{"formula": "CaMg2Au2", "sg": "I4/mmm", "case": "Li substituting for Mg, 1 in 10", "xc": "PET-OMat-S (machine-learned potential)", "substitution energy [eV]": 0.0}